First-principles data

low-density a-InGaZnO₄ (ρ = 4.75 g/cm³), In atom (neighbours O at 2.04, 2.13, 2.18, 2.29 and 2.34 Å; H at 1.97 Å; nearest metal Ga at 3.04 Å; 1.97 Å from the defect) at an O vacancy holding one H (charge 0; as H on metal; the missing O was bonded to 2 In and 1 Zn; nearest metals Zn at 1.7 Å, In at 2.3 Å, In at 2.4 Å, Ga at 3.2 Å and Ga at 3.7 Å) by HSE06 on r2SCAN geometries (remark: a learned potential made the glass; this form is never the stable one in HSE06) → site-projected s spin magnetisation (PAW sphere) 0.011 electrons, atomic p spin population (PAW sphere) 0.011 electrons, spin-up minus spin-down d occupation in the atom's PAW sphere 0.005 electrons